Compound	Case	Functional	Remark	Mean bond length of F bound to 1 cation (at the face with the lower vacuum level) [Å]	Mean Bader charge of F bound to 1 cation (at the face with the lower vacuum level) [e]	Average bond length d_avg of O coordinated to 2 metal atoms at the surface with lower E_vac [angstrom]	⟨q_Bader⟩ of O bound to 2 cations at the lower-E_vac surface [e]	Average bond length d_avg of O coordinated to 3 metal atoms at the surface with lower E_vac [angstrom]	⟨q_Bader⟩ of O bound to 3 cations at the lower-E_vac surface [e]
unsupported (111) nanosheet comprising 5 cationic layers of orthorhombic Pbcn-Hf0.5Zr0.5O2	indexed with a = 4.9 Å, b = 5.7 Å, c = 5.2 Å, alternating Hf/Zr layers, coverage of 1 HF per 48 Å² surface cell on each side	r2SCAN+rVV10	not checked against measurements; it may have no barrier to the lower form; sensitive to the arrangement of H; only metastable	1.96	-0.73	1.97	-1.25	2.12	-1.35